Simulation summary

| crystal | symmetry | functional | calculated widest gap near the Fermi level [eV] | calculated gap between filled and empty levels [eV] |
|---|---|---|---|---|
| GeSi5 | P-6m2 | DD-r2SCANH | 0.947 | 0.947 |